With r2SCAN+rVV10, we obtain for YInSe₂(0001) surface in R3̄m an ionization potential (IP) of 4.47 eV.